Calculated properties

DFT (PBEsol) predicts that Cu diffusion along the coincidence interface of Ru(0001) with N-terminated wurtzite AlN(000-1) (matched at 4:3 surface cells, rotated by 30°, AlN strained by 0.5% and 0.5%) (remark: the same calculation in r2SCAN missed its lab check; an idealized interface) has a migration barrier of the pair of substitutional Cu and a vacancy on Ru sites (along [2-1-10]) of 2.33 eV and a migration barrier of the pair of substitutional Cu and a vacancy on Ru sites (along [01-10]) of 2.33 eV.